Simulation summary

UV2 (space group No. 227), Vac_V (q = 0) defect, 24-atom supercell | DFT (r2SCAN) | average displacement of first-nearest-neighbor atoms away from the defect site: -0.620 Å | maximum host-atom displacement Δr_max: 0.738 Å